Within RPBE-D3//r2SCAN+rVV10, clean GaSb(110) with adsorbed CH$_{4}$ (coverage 0.63 per nm², intact) (remark: the same calculation in r2SCAN+rVV10 missed its lab check) is found to have an electronic adsorption energy ΔE$_{ads}$, exothermic negative of -0.15 eV.
Within DFT (r2SCAN), an O atom (bonded to 3 Ga at 1.87 to 1.92 Å) in amorphous ternary oxide containing gallium and zinc in a mole ratio of 5 to 1 (defect-free, quenched sample 8) (remark: such values missed their lab check; a learned potential made the glass) is found to have a C_Q(¹⁷O) of 6.08 MHz and an electric-field-gradient (EFG) asymmetry η of 0.23.